rutile TiO2 ((110) film clamped to the lattice of IrO2, space group Cmm2) was studied in r²SCAN+rVV10 (remark: not checked against measurements), where its strain energy with respect to the stress-free structure equals 140.2 meV per formula unit, its mean biaxial stress (negative if compressive) equals 6.7 GPa, its in-plane strain imposed via the basal lattice parameter (positive = tensile) equals -2.40 % and its c-parameter misfit strain imposed on the film plane (+ tensile, − compressive) equals 7.12 %. atomic oxygen on the bare TiN(100) surface (coverage 0.86 per nm²) was studied in r²SCAN+rVV10 (remark: a bond of the surface opens), where its net atoms-in-molecules (Bader) charge on the adsorbate equals -0.96 e, its ΔΦ<sub>ads</sub> equals 0.89 eV and its unsigned net spin moment of the adsorbate by Hirshfeld population analysis equals 0.00 μ_B. Within transition-state theory on rev-vdW-DF2//r²SCAN+rVV10, the reaction [C2H3O2]* + Ru(tmm)(CO)3 → [C2H3O2]Ru(tmm)(CO)2* + CO (Ru(tmm)(CO)3 = tricarbonyl(trimethylenemethane)ruthenium) at a full inhibitor layer of acetic acid (bound by AcOH + OH* → C2H3O2* + H2O; 0.7 per nm²) on methyl-functionalized amorphous SiO<sub>2</sub> (model of SiOCH) with 2.8 Si-CH<sub>3</sub>/nm² and 1.4 OH/nm² (1.45 nm² cell, gas at 10 Pa) (remark: not checked against measurements; an unconfirmed saddle; one patch of a glass that a learned potential made; the slab may have a lower form; with estimated vibrations) is found to have a log10 of the rate constant from the adsorbed state in s⁻¹ at 250 °C of -6.4. An N atom (bonded to 2 N) of intact adsorbed benzotriazole on clean (100) surface of silicon with p(2×2) ordering of buckled dimers (coverage 0.85 per nm²) was studied in PBEsol ΔSCF on r²SCAN+rVV10 geometries (remark: its lab check passed, but had no case like this; less sure, as electrons probably drifted into a level that the hole pulls down), where its nitrogen 1s ionisation energy referred to the adsorbate-free surface's vacuum level after calibration against a single measured line equals 405.51 eV. Within DFT-PBEsol, Hf<sub>0.5</sub>Zr<sub>0.5</sub>O<sub>2</sub> (polar orthorhombic Pca2₁) doped with Gd on 6.25% of the cation sublattice and charge-balanced by vacancies on 1.56% of O sites ((001) film at 0% biaxial strain, one quasi-random Hf15Zr15Gd2O63 cell, single domain, axis 1 the long one and 3 along the polarization as counted from fluorite) (remark: not checked against measurements) is found to have a stiffness coefficient C11 of 357 GPa, a stiffness coefficient C22 of 367 GPa, a stiffness coefficient C33 of 362 GPa, a stiffness coefficient C23 of 124 GPa, a stiffness coefficient C13 of 115 GPa and a stiffness coefficient C12 of 145 GPa. Within scalar-relativistic CCSD(T), a single gas-phase pair of neutral Pd and Pb atoms (lowest electronic state found, classical scattering by the repulsive part of the potential, by centre-of-mass energy) (remark: not checked against measurements) is found to have an elastic momentum-transfer cross section Q<sub>m</sub> at 100 eV of 5.76 Å², an elastic momentum-transfer cross section Q<sub>m</sub> at 300 eV of 3.80 Å² and an elastic momentum-transfer cross section Q<sub>m</sub> at 1000 eV of 2.18 Å². The reaction In (adatom) + Ga (top layer) → In (top layer) + Ga (adatom) (an adatom's exchange into the top layer) on clean GaSb (110) facet (1.58 nm² cell) was studied in transition-state theory on RPBE//r²SCAN+rVV10 (remark: not checked against measurements), where its log₁₀ of the first-order rate constant for barrier crossing at 400 °C, in s⁻¹ equals 5.8, its log₁₀ of the first-order rate constant for barrier crossing at 550 °C, in s⁻¹ equals 7.1 and its log₁₀ of the first-order rate constant for barrier crossing at 700 °C, in s⁻¹ equals 8.0. Within r²SCAN with HSE06 band edges, an aluminum-for-hafnium substitution in monoclinic ordered Hf<sub>0.5</sub>Zr<sub>0.5</sub>O<sub>2</sub> (space group #4) (an ordered alloy) (remark: such peaks were too low in GaN; this method missed its lab check on levels) is found to have a PL band maximum ħω_max for radiative capture of a CBM electron in charge state 0 of 3.29 eV. The etch step *Hf + *OH + HCl(g) → *Hf-Cl + H2O(g) (HCl turning OH into H2O) on hydroxylated monoclinic HfO<sub>2</sub> (-111) surface with 2.3 terminal OH/nm² and 2.3 bridging OH/nm² (1.31 nm² cell) was studied in RPBE//r²SCAN+rVV10 (remark: not checked against measurements; a barrierless path may exist; a better way to the gas may need less; a lower path may exist; other bonds change too), where its maximum energy climb along the path through desorption, from any state to a later one equals 2.05 eV. Within r²SCAN-D4//ωB97X-D3(BJ), the gas-phase dissociative ionization e⁻ + SnMe3(CF3) → SnMe2(CF3)⁺ + CH3 + 2 e⁻ (remark: not checked against measurements) is found to have a minimum energy thermochemically required for the reaction at 0 K of 9.90 eV. Within transition-state theory on rev-vdW-DF2//r²SCAN+rVV10, the reaction [C3H4F3S]* + MoO2Cl2 → Cl* + [C3H4F3S]MoO2Cl at a full inhibitor layer of CF3C2H4SH (bound by CF3C2H4SH + OH* → C3H4SF3* + H2O; 2.7 per nm²), less one molecule per cell, on amorphous Al<sub>2</sub>O<sub>3</sub> with 7.2 OH per 100 Å² of surface (1.11 nm² cell, gas at 10 Pa) (remark: not checked against measurements; an unconfirmed saddle; one patch of a glass that a learned potential made; other bonds change too; the slab has a lower form; with estimated vibrations) is found to have a log10(net TOF / s⁻¹) at 250 °C, without competing reactions of 4.2, a log10(net TOF / s⁻¹) at 400 °C, without competing reactions of 4.1 and a log10(net TOF / s⁻¹) at 550 °C, without competing reactions of 3.9. PF<sub>2</sub>O(ads) on Ru(0001) was studied in rev-vdW-DF2 (remark: this method missed its lab check), where its formation energy with H<sub>2</sub>O(g), PH<sub>3</sub>(g), HF(g) and H<sub>2</sub>(g) as reference species equals -3.19 eV. Within PBE0-D3(BJ), the gas-phase reaction SeI → Se + I (remark: spin-orbit coupling is treated only roughly) is found to have a reactant Se-I distance to the leaving group of 2.440 angstrom, a total bond order to the leaving ligand (Wiberg-Mayer analysis) of 1.29, a relaxed force constant of the breaking bond of 226 N/m, an atoms-in-molecules (AIM) charge on the leaving ligand in the reactant of 0.04 e and an electronic bond dissociation energy without fragment relaxation of 230 kJ/mol. Within r²SCAN+rVV10, wurtzite GaN containing 33.3 at.% yttrium relative to total cations ((0001) film at +2% biaxial strain, one quasi-random Ga32Y16N48 cell) is found to have a density of 5.551 g/cm3, an effective polar phonon frequency perpendicular to c of 460 cm-1 and an effective polar phonon frequency (∥ c) of 371 cm-1. An O atom (bonded to 4 Zn at 1.87 to 1.94 Å) in amorphous InGaZnO<sub>4</sub> quenched at 270 K/ps (defect-free, quenched sample 5) was studied in LAK on r²SCAN geometries (remark: such values missed their lab check; a learned potential made the glass), where its nuclear quadrupole coupling constant C_Q of ¹⁷O equals 0.66 MHz. Within LAK, orthorhombic Pd<sub>3</sub>S (space group #63) (r2SCAN structure, axes b < c < a) is found to have a specific Sharvin conductance, (001) plane of 0.217 ×10¹⁵ S/m², a specific Sharvin conductance, (100) plane of 0.329 ×10¹⁵ S/m², a specific Sharvin conductance, (010) plane of 0.171 ×10¹⁵ S/m², a specific Sharvin conductance, (110) plane of 0.253 ×10¹⁵ S/m², a specific Sharvin conductance, (101) plane of 0.270 ×10¹⁵ S/m² and a specific Sharvin conductance, (011) plane of 0.188 ×10¹⁵ S/m². Ge(GeH<sub>3</sub>)<sub>3</sub>-H(aq) (before any attack on the bond shown by the dash) was studied in B3LYP-D4/C-PCM, where its Ge–H(leaving group) distance equals 1.548 angstrom. Within r²SCAN-D4//ωB97X-D3(BJ), the dissociative (e,2e) reaction of gas-phase PdBr leading to Br⁺ and atomic Pd (remark: not checked against measurements; includes a large, rough spin-orbit shift) is found to have a minimum energy thermochemically required for the reaction at 0 K of 14.62 eV. CoSi<sub>2</sub>(110) slab with Co/Si termination and a CO adsorbate layer (1.21 nm² cell) was studied in r²SCAN+rVV10//rev-vdW-DF2 (remark: not checked against measurements; the surface itself rearranges; a forced packing, past saturation), where its average adsorption energy per adsorbate at a coverage of 13.2 nm⁻² (negative if bound) equals -0.89 eV. Within ωB97M-V//PBE0-D3(BJ), the gas-phase reaction Zr(OMe)4(OH2) → Zr(OMe)4 + H2O (remark: not checked against measurements) is found to have a bond dissociation enthalpy, ΔH_298 of 41.1 kJ/mol, a reaction free energy at 298 K and 1 bar of 2 kJ/mol, a reaction free energy at 500 K and 1 bar of -23 kJ/mol and a reaction free energy at 700 K and 1 bar of -47 kJ/mol. Within DFT (r2SCAN), Fd-3m Ge_(1−x)N_x with x = 1.85% (8.1×10²⁰ substitutional N atoms per cm³) (periodic array of neutral dopants, at the undoped r2SCAN lattice) (remark: not checked against measurements) is found to have a calculated change in E<sub>g</sub> due only to the lattice strain from the dopants of 0.056 eV. Within DFT (LDA), a parallel MoSe<sub>2</sub> bilayer at 50% of the in-plane displacement from AbA BcB to AbA CaC (sites lettered from the bottom, anions in capitals, in an applied vertical field D/ε0, positive upward, atoms held fixed) (remark: not checked against measurements) is found to have a ΔE relative to AbA BcB stacking at -2 V/nm of 21.09 meV per unit cell, a ΔE relative to AbA BcB stacking at -1 V/nm of 20.77 meV per unit cell, a ΔE relative to AbA BcB stacking at -0.4 V/nm of 20.56 meV per unit cell, a ΔE relative to AbA BcB stacking at 0 V/nm of 20.42 meV per unit cell, a ΔE relative to AbA BcB stacking at 0.4 V/nm of 20.28 meV per unit cell and a ΔE relative to AbA BcB stacking at 1 V/nm of 20.06 meV per unit cell. diffusion of the Si self-interstitial along the (112)[1-10] symmetric tilt grain boundary in C11b MoSi2 was studied in DFT-PBEsol (remark: not checked against measurements), where its segregation energy of the defect from the MoSi<sub>2</sub> lattice interior (negative = trapped at the boundary) equals -4.64 eV. Within DFT (r2SCAN), an O atom (bonded to 1 Ga and 2 Zn; 2.77 Å from the defect) at an O vacancy (charge 0; the missing O was bonded to 1 In, 1 Ga and 2 Zn; nearest metals Ga at 1.7 Å, Zn at 1.7 Å, In at 1.8 Å, Zn at 2.3 Å and In at 3.4 Å) in amorphous In-Ga-Zn-O (In:Ga:Zn = 1:1:2) (remark: such values missed their lab check; a learned potential made the glass) is found to have a nuclear quadrupole coupling constant C_Q of ¹⁷O of 3.89 MHz and an EFG asymmetry parameter η of 0.35.